Calculated properties

Q: What does hybrid DFT (HSE06) give for a Si atom (bonded to 4 O at 1.58 to 1.96 Å; 2.5 Å from the defect's centre; 2.8 Å into the amorphous SiO2 from the interface) at an O vacancy (charge +2; 5.1 Å into the amorphous SiO2 from the interface) in a stack of Si3N4 capped with SiO2 (remark: one small model of the interface)?
A: The IAO atomic charge of silicon in the electronic ground state is 1.85 e.

Q: What does hybrid DFT (HSE06) give for a Si atom (bonded to 4 O at 1.60 to 1.65 Å; 3.4 Å from the defect's centre; 2.3 Å into the amorphous SiO2 from the interface) at interstitial H (charge +1; 2.0 Å into the amorphous SiO2 from the interface) in a stack of amorphous Hf0.5Zr0.5O2 on amorphous SiO2 (remark: one small model of the interface)?
A: The IAO atomic charge of silicon in the electronic ground state is 1.80 e.

Task: estimate the hybrid DFT (HSE06) result for a Si atom (bonded to 2 O at 1.64 to 1.65 Å and 2 Si at 2.28 to 2.32 Å; bonded to the added O; 1.2 Å into the Si from the interface) at interstitial O (charge 0; 0.5 Å into the Si from the interface) in a stack of Si4O5N2/Si(001) (remark: one small model of the interface).
Answer: IAO atomic charge of silicon in the electronic ground state 1.02 e